First-principles data

TaVPt6 in Cmmm, no. 65, (001) biaxial strain, ε = +1.6%; vdW-DF; magnetization M 0.12 μB per atom